First-principles data

| crystal | symmetry | method | result |
|---|---|---|---|
| SrAl2S4 (strontium thioaluminate) | I422, no. 97 | PBEsol+SOC | C33 127.0 GPa; C44 25.09 GPa; Poisson's ratio (Voigt–Reuss–Hill average) 0.241; polycrystalline longitudinal sound velocity 5.098 km s⁻¹; transverse sound velocity vt of the polycrystalline aggregate 2.980 km s⁻¹; Debye characteristic temperature from elastic data 347.2 K |
| CaRuN | P42/mmc | PBEsol | C33 121.4 GPa; C44 50.54 GPa; Poisson's ratio (Voigt–Reuss–Hill average) 0.270; polycrystalline longitudinal sound velocity 6.307 km s⁻¹; transverse sound velocity vt of the polycrystalline aggregate 3.538 km s⁻¹; Debye characteristic temperature from elastic data 471.4 K |
| Sr2ZnCuAs2 | P-6m2, no. 187 | PBEsol | C33 76.51 GPa; C44 32.80 GPa; free-carrier plasma energy averaged over all directions 2.996 eV; ab-plane unscreened plasma frequency 3.588 eV; ħω_p,c 1.081 eV; ρ0λ averaged over transport directions 22.81 10⁻¹⁶ Ω m² |
| SrRhGa | P4/nmm, no. 129 | PBEsol | C33 40.87 GPa; C44 23.48 GPa; Poisson's ratio (Voigt–Reuss–Hill average) 0.218; polycrystalline longitudinal sound velocity 3.569 km s⁻¹; transverse sound velocity vt of the polycrystalline aggregate 2.143 km s⁻¹; Debye characteristic temperature from elastic data 247.4 K |
| CsGeAs | P3m1, no. 156 | PBEsol+D3 | C33 56.21 GPa; C44 25.69 GPa; Poisson's ratio (Voigt–Reuss–Hill average) 0.266; polycrystalline longitudinal sound velocity 3.419 km s⁻¹; transverse sound velocity vt of the polycrystalline aggregate 1.932 km s⁻¹; Debye characteristic temperature from elastic data 207.1 K |
| BaAuGa3 | I4mm, no. 107 | PBEsol | C33 101.3 GPa; C44 39.52 GPa; free-carrier plasma energy averaged over all directions 5.292 eV; ab-plane unscreened plasma frequency 5.657 eV; ħω_p,c 4.475 eV; ρ0λ averaged over transport directions 13.57 10⁻¹⁶ Ω m² |
| TiPtSSe3 | P3m1 | rVV10 | C33 39.14 GPa; C44 17.48 GPa; Poisson's ratio (Voigt–Reuss–Hill average) 0.254 |
| TiRh4Zn2Ga | P4/mmm, no. 123 | PBEsol | C33 303.8 GPa; C44 108.3 GPa; Poisson's ratio (Voigt–Reuss–Hill average) 0.310; polycrystalline longitudinal sound velocity 5.754 km s⁻¹; transverse sound velocity vt of the polycrystalline aggregate 3.017 km s⁻¹; Debye characteristic temperature from elastic data 423.1 K |
| Sc3NiCu2 | P4/mmm, no. 123 | PBEsol | C33 151.2 GPa; C44 51.38 GPa; free-carrier plasma energy averaged over all directions 5.152 eV; ab-plane unscreened plasma frequency 5.456 eV; ħω_p,c 4.482 eV; ρ0λ averaged over transport directions 8.896 10⁻¹⁶ Ω m² |
| RuPd2NiGe2 | P-4m2, no. 115 | SOGGA | C33 317.0 GPa; C44 39.47 GPa; Poisson's ratio (Voigt–Reuss–Hill average) 0.396; polycrystalline longitudinal sound velocity 4.983 km s⁻¹; transverse sound velocity vt of the polycrystalline aggregate 2.069 km s⁻¹; Debye characteristic temperature from elastic data 289.4 K |
| Pd2Cd3 | P-3m1 | SG4 | C33 190.4 GPa; C44 18.26 GPa; Poisson's ratio (Voigt–Reuss–Hill average) 0.386; polycrystalline longitudinal sound velocity 3.768 km s⁻¹; transverse sound velocity vt of the polycrystalline aggregate 1.623 km s⁻¹; Debye characteristic temperature from elastic data 203.7 K |
| YAgSe2 | P-421m, no. 113 | PBEsol | C33 76.48 GPa; C44 30.22 GPa; Poisson's ratio (Voigt–Reuss–Hill average) 0.288; polycrystalline longitudinal sound velocity 3.908 km s⁻¹; transverse sound velocity vt of the polycrystalline aggregate 2.131 km s⁻¹; Debye characteristic temperature from elastic data 247.2 K |
| KCs4CuO2Se | P4/mmm, no. 123 | PBEsol | C33 51.16 GPa; C44 4.86 GPa; Poisson's ratio (Voigt–Reuss–Hill average) 0.338; polycrystalline longitudinal sound velocity 2.832 km s⁻¹; transverse sound velocity vt of the polycrystalline aggregate 1.402 km s⁻¹; Debye characteristic temperature from elastic data 145.4 K |
| Li2SrCaBi2 | P-3m1 | PBEsol | C33 50.81 GPa; C44 28.66 GPa; Poisson's ratio (Voigt–Reuss–Hill average) 0.178; polycrystalline longitudinal sound velocity 3.492 km s⁻¹; transverse sound velocity vt of the polycrystalline aggregate 2.185 km s⁻¹; Debye characteristic temperature from elastic data 239.6 K |
| HfTi2GaB | P4/mmm | PBEsol | C33 337.7 GPa; C44 72.23 GPa; Poisson's ratio (Voigt–Reuss–Hill average) 0.211; polycrystalline longitudinal sound velocity 6.016 km s⁻¹; transverse sound velocity vt of the polycrystalline aggregate 3.642 km s⁻¹; Debye characteristic temperature from elastic data 475.9 K |
| W5TaAl2 | P-4m2, no. 115 | PBEsol | C33 495.2 GPa; C44 118.9 GPa; Poisson's ratio (Voigt–Reuss–Hill average) 0.263; polycrystalline longitudinal sound velocity 5.368 km s⁻¹; transverse sound velocity vt of the polycrystalline aggregate 3.043 km s⁻¹; Debye characteristic temperature from elastic data 404.4 K |
| MgCdHgTe3 | P3m1, no. 156 | PBEsol | C33 62.52 GPa; C44 11.20 GPa; Poisson's ratio (Voigt–Reuss–Hill average) 0.351; polycrystalline longitudinal sound velocity 3.129 km s⁻¹; transverse sound velocity vt of the polycrystalline aggregate 1.498 km s⁻¹; Debye characteristic temperature from elastic data 154.7 K |
| BiAlF6 | R-3 | PBEsol | C33 58.83 GPa; C44 37.02 GPa; Poisson's ratio (Voigt–Reuss–Hill average) -0.024; polycrystalline longitudinal sound velocity 2.928 km s⁻¹; transverse sound velocity vt of the polycrystalline aggregate 2.095 km s⁻¹; Debye characteristic temperature from elastic data 276.0 K |
| AlB2P2Sb | P3m1, no. 156 | PBEsol | C33 258.5 GPa; C44 64.21 GPa; Poisson's ratio (Voigt–Reuss–Hill average) 0.219; empirically predicted hardness HV 11.18 GPa; polycrystalline longitudinal sound velocity 7.285 km s⁻¹; transverse sound velocity vt of the polycrystalline aggregate 4.370 km s⁻¹ |
| Ru3AgCu2 | P4/mmm | PBEsol | C33 256.6 GPa; C44 99.36 GPa; free-carrier plasma energy averaged over all directions 6.727 eV; ab-plane unscreened plasma frequency 7.756 eV; ρ0λ averaged over transport directions 5.036 10⁻¹⁶ Ω m²; ab-plane ρ × λ 3.850 10⁻¹⁶ Ω m² |
| In4BP2As3 | R3m, no. 160 | PBEsol | C33 141.3 GPa; C44 28.17 GPa; Poisson's ratio (Voigt–Reuss–Hill average) 0.313; empirically predicted hardness HV 4.251 GPa; polycrystalline longitudinal sound velocity 4.462 km s⁻¹; transverse sound velocity vt of the polycrystalline aggregate 2.327 km s⁻¹ |
| Y2IrAgC | P4/mmm | HSE06 | C33 451.5 GPa; C44 43.14 GPa; Poisson's ratio (Voigt–Reuss–Hill average) 0.273; polycrystalline longitudinal sound velocity 4.991 km s⁻¹; transverse sound velocity vt of the polycrystalline aggregate 2.788 km s⁻¹; Debye characteristic temperature from elastic data 344.4 K |
| ReMo3S4Se2Te2 | P3m1, no. 156 | rVV10 | C33 55.77 GPa; C44 14.10 GPa; Poisson's ratio (Voigt–Reuss–Hill average) 0.280 |
| TiNbRu4Al2 | P4/mmm, no. 123 | PBEsol | C33 386.1 GPa; C44 109.8 GPa; Poisson's ratio (Voigt–Reuss–Hill average) 0.299; polycrystalline longitudinal sound velocity 6.588 km s⁻¹; transverse sound velocity vt of the polycrystalline aggregate 3.525 km s⁻¹; Debye characteristic temperature from elastic data 486.2 K |
| Sc2Ir3Zn | P-3m1 | PBEsol | C33 324.8 GPa; C44 68.10 GPa; free-carrier plasma energy averaged over all directions 5.798 eV; ab-plane unscreened plasma frequency 5.759 eV; ħω_p,c 5.875 eV; ρ0λ averaged over transport directions 12.11 10⁻¹⁶ Ω m² |
| CaMg5As4 | P-3m1, no. 164 | optB88-vdW | C33 88.29 GPa; C44 21.65 GPa; Poisson's ratio (Voigt–Reuss–Hill average) 0.318; polycrystalline longitudinal sound velocity 4.901 km s⁻¹; transverse sound velocity vt of the polycrystalline aggregate 2.531 km s⁻¹; Debye characteristic temperature from elastic data 298.3 K |
| Ca2PtSe | P4/mmm, no. 123 | PBEsol | C33 122.2 GPa; C44 18.39 GPa; Poisson's ratio (Voigt–Reuss–Hill average) 0.284; polycrystalline longitudinal sound velocity 3.930 km s⁻¹; transverse sound velocity vt of the polycrystalline aggregate 2.159 km s⁻¹; Debye characteristic temperature from elastic data 246.2 K |
| Ti2V2Au | I4/mmm, no. 139 | PBEsol | C33 193.3 GPa; C44 47.35 GPa; free-carrier plasma energy averaged over all directions 3.937 eV; ab-plane unscreened plasma frequency 4.310 eV; ħω_p,c 3.058 eV; ρ0λ averaged over transport directions 9.709 10⁻¹⁶ Ω m² |
| Ta2Ti2VN5 | P-6m2, no. 187 | PBEsol | C33 830.3 GPa; C44 175.7 GPa; Poisson's ratio (Voigt–Reuss–Hill average) 0.230; polycrystalline longitudinal sound velocity 7.808 km s⁻¹; transverse sound velocity vt of the polycrystalline aggregate 4.621 km s⁻¹; Debye characteristic temperature from elastic data 712.8 K |
| Li4OI2 | I4/mmm | PBEsol | C33 21.97 GPa; C44 17.18 GPa; Poisson's ratio (Voigt–Reuss–Hill average) 0.208; polycrystalline longitudinal sound velocity 3.461 km s⁻¹; transverse sound velocity vt of the polycrystalline aggregate 2.103 km s⁻¹; Debye characteristic temperature from elastic data 264.6 K |
| Ca2AuAl7 | P4mm, no. 99 | PBEsol | C33 154.0 GPa; C44 47.93 GPa; Poisson's ratio (Voigt–Reuss–Hill average) 0.249; polycrystalline longitudinal sound velocity 5.739 km s⁻¹; transverse sound velocity vt of the polycrystalline aggregate 3.318 km s⁻¹; Debye characteristic temperature from elastic data 402.8 K |
| ordered Mg0.5Zn3.5SO3 | P3m1, no. 156 | PBEsol | C33 184.0 GPa; C44 33.83 GPa; ω_max(Γ) of the simulation cell 520.8 cm^-1; ΔE_mix vs. P3m1 MgZn7O8 and P3m1 MgZn7S8 38.77 meV per atom; Poisson's ratio (Voigt–Reuss–Hill average) 0.361; polycrystalline longitudinal sound velocity 5.766 km s⁻¹ |